Calculated properties

- AlInSi2O7 [No. 5]: DFT-PBEsol (remark: doubtful) hole mass (harmonic mean over directions) 1.568 m_e
- NaLaTe2 [No. 166]: OFR2 hole mass (harmonic mean over directions) 0.881 m_e